Y3Zn3Al2 (space group Cmcm)
functional: DFT (r2SCAN)
rigidity modulus: 41.6 GPa
Young's modulus: 105 GPa
Poisson ratio: 0.26
crystal density: 5.06 g/cc
inverse volume compressibility: 73.3 GPa
universal anisotropy factor AU: 1.1

K2Na2AcO4 (space group C2/m)
functional: DFT (r2SCAN)
closest Na–O contact distance: 2.30 Å
closest Ac–O contact distance: 2.41 Å
closest K–O contact distance: 2.74 Å

YNiGa2 (space group Cmmm)
functional: DFT (r2SCAN)
real part of the relative permittivity at 633 nm: -4.9
imaginary dielectric function ε2(633 nm): 13

CaY5Ru4 (space group P4/mmm)
functional: DFT (r2SCAN)
reflectance at 450 nm: 37 %
reflectance at 550 nm: 45 %
reflectance at 633 nm: 50 %
reflectance at 650 nm: 51 %

YRh2PdB (space group P4/mmm)
functional: DFT (r2SCAN)
rigidity modulus: 78.7 GPa
Young's modulus: 207 GPa
Poisson ratio: 0.31
crystal density: 9.23 g/cc
inverse volume compressibility: 184 GPa
universal anisotropy factor AU: 0.50

Zr6CoAu2 (space group P-62m)
functional: DFT (r2SCAN)
energy width ΔE of the hyperbolic window: 0.00 eV
average interband ε₂ between 800 and 2500 nm: 49

ordered LaOBr0.25Cl0.75 (space group P4mm)
functional: r2SCAN shifted to the HSE06 gap
photon energy hν at the 1 per micron onset of direct absorption: 6.27 eV
computed E_onset − Eg: 0.72 eV
photon energy hν at the 10 per micron onset of direct absorption: 6.57 eV
linear absorption coefficient (direct transitions, 589 nm): 0.00 per μm
photovoltaic efficiency limit of a 0.5 μm film from direct optical transitions: 0.0 %

Ba3GeO5 (space group P4/ncc)
functional: r2SCAN shifted to the HSE06 gap
photon energy hν at the 1 per micron onset of direct absorption: 5.35 eV
computed E_onset − Eg: 0.68 eV
photon energy hν at the 10 per micron onset of direct absorption: 6.35 eV
linear absorption coefficient (direct transitions, 589 nm): 0.00 per μm
photovoltaic efficiency limit of a 0.5 μm film from direct optical transitions: 0.0 %

Y3CuGe2 (space group Pnma)
functional: DFT (r2SCAN)
principal component of the electric field gradient at the copper site: 3.24 ×10²¹ V/m²
η of the EFG at Cu: 0.27
magnitude of e²qQ/h at the Cu site: 17.3 MHz
maximum copper nuclear quadrupole resonance (NQR) frequency: 8.74 MHz

Ca2In8Al (space group P4/mmm)
functional: DFT (r2SCAN)
remark: metallic, and in good metals electrons carry most of the heat
B/G: 3.09
longitudinal wave velocity: 3.22 km/s
shear sound velocity: 1.53 km/s
average speed of sound: 1.72 km/s
Debye temperature: 173 K
amorphous limit of the lattice thermal conductivity: 0.40 W m-1 K-1

Ti2Rh4Zn3 (space group P-3m1)
functional: DFT (r2SCAN)
heat of formation: -0.7 eV/atom

Tl3CuF6 (space group R-3m)
functional: DFT (r2SCAN)
closest Cu–F contact distance: 1.91 Å
closest Tl–F contact distance: 2.58 Å